Computed values

Formula & Symmetry & Theory & Result \\
\hline
YMg5Rh6 & Cmmm & r²SCAN & bulk modulus 124 GPa \\
Pd7InSe2 & I4/mmm & r²SCAN & mean Bader basin volume (Pd) 17.2 Å³; mean Bader basin volume (In) 14.8 Å³; mean Bader basin volume (Se) 16.9 Å³ \\